Computed values

With r²SCAN, we obtain for VNi7 (space group Fm-3m) a σ_abs/V for a small spherical nanoparticle in water at λ = 400–700 nm of 10 μm²/μm³ and a σ_abs/V for a small spherical nanoparticle in water at λ = 700–1350 nm of 2.5 μm²/μm³. Calculations on RhIrP (space group F-43m) with r²SCAN yield a σ_abs/V for a small spherical nanoparticle in water at λ = 400–700 nm of 17 μm²/μm³ and a σ_abs/V for a small spherical nanoparticle in water at λ = 700–1350 nm of 7.8 μm²/μm³. Calculations on CaNi3AlB (space group P6/mmm) with r²SCAN yield a σ_abs/V for a small spherical nanoparticle in water at λ = 400–700 nm of 23 μm²/μm³ and a σ_abs/V for a small spherical nanoparticle in water at λ = 700–1350 nm of 5.2 μm²/μm³. Calculations on Ca2IrSi2 (space group C2/m) with r²SCAN yield a σ_abs/V for a small spherical nanoparticle in water at λ = 400–700 nm of 16 μm²/μm³ and a σ_abs/V for a small spherical nanoparticle in water at λ = 700–1350 nm of 6.9 μm²/μm³. Calculations on Sc2VRu5Si2 (space group P4/mbm) with r²SCAN yield a σ_abs/V for a small spherical nanoparticle in water at λ = 400–700 nm of 8.4 μm²/μm³ and a σ_abs/V for a small spherical nanoparticle in water at λ = 700–1350 nm of 2.4 μm²/μm³. Calculations on ZrAgAl (space group Pnma) with r²SCAN yield a σ_abs/V for a small spherical nanoparticle in water at λ = 400–700 nm of 18 μm²/μm³ and a σ_abs/V for a small spherical nanoparticle in water at λ = 700–1350 nm of 4.9 μm²/μm³. With r²SCAN, we obtain for La6ZnIn5 (space group Cmmm) a σ_abs/V for a small spherical nanoparticle in water at λ = 400–700 nm of 18 μm²/μm³ and a σ_abs/V for a small spherical nanoparticle in water at λ = 700–1350 nm of 4.2 μm²/μm³. Calculations on inverse Heusler Fe2RuSi with r²SCAN yield a σ_abs/V for a small spherical nanoparticle in water at λ = 400–700 nm of 12 μm²/μm³ and a σ_abs/V for a small spherical nanoparticle in water at λ = 700–1350 nm of 4.3 μm²/μm³. With r²SCAN, we obtain for V5Mo4 (space group I4/mmm) a σ_abs/V for a small spherical nanoparticle in water at λ = 400–700 nm of 10 μm²/μm³ and a σ_abs/V for a small spherical nanoparticle in water at λ = 700–1350 nm of 3.9 μm²/μm³. With r²SCAN, we obtain for CoNi2Zn (space group Pmmm) a σ_abs/V for a small spherical nanoparticle in water at λ = 400–700 nm of 17 μm²/μm³ and a σ_abs/V for a small spherical nanoparticle in water at λ = 700–1350 nm of 3.8 μm²/μm³. With r²SCAN, we obtain for SrPt2Al2 (space group P4/nmm) a σ_abs/V for a small spherical nanoparticle in water at λ = 400–700 nm of 31 μm²/μm³ and a σ_abs/V for a small spherical nanoparticle in water at λ = 700–1350 nm of 4.7 μm²/μm³. With r²SCAN, we obtain for Sr2Ag3Sn2 (space group C2/m) a σ_abs/V for a small spherical nanoparticle in water at λ = 400–700 nm of 20 μm²/μm³ and a σ_abs/V for a small spherical nanoparticle in water at λ = 700–1350 nm of 5.3 μm²/μm³. Calculations on CaYRhGe2 (space group C2/m) with r²SCAN yield a σ_abs/V for a small spherical nanoparticle in water at λ = 400–700 nm of 15 μm²/μm³ and a σ_abs/V for a small spherical nanoparticle in water at λ = 700–1350 nm of 5.6 μm²/μm³. With r²SCAN, we obtain for MgIn (space group C2/m) a σ_abs/V for a small spherical nanoparticle in water at λ = 400–700 nm of 5.1 μm²/μm³ and a σ_abs/V for a small spherical nanoparticle in water at λ = 700–1350 nm of 2.0 μm²/μm³. Calculations on Ti3GaC (space group P4/mbm) with r²SCAN yield a σ_abs/V for a small spherical nanoparticle in water at λ = 400–700 nm of 11 μm²/μm³ and a σ_abs/V for a small spherical nanoparticle in water at λ = 700–1350 nm of 4.7 μm²/μm³. With r²SCAN, we obtain for Ba2Pd2Ga (space group Fdd2) a σ_abs/V for a small spherical nanoparticle in water at λ = 400–700 nm of 24 μm²/μm³ and a σ_abs/V for a small spherical nanoparticle in water at λ = 700–1350 nm of 6.2 μm²/μm³.